[r2SCAN+U+rVV10] Fe2Cr2O9 (C2/m, No. 12): cell volume per atom = 14.9 Å³/atom
[DFT-r2SCAN] CaLa2ZrSe6 (C2/m, No. 12): cell volume per atom = 26.6 Å³/atom
[DFT-r2SCAN] LaHfCoSi (Amm2, No. 38): cell volume per atom = 21.0 Å³/atom
[r2SCAN+rVV10] Nb2Se5 (Pm, No. 6): cell volume per atom = 22.4 Å³/atom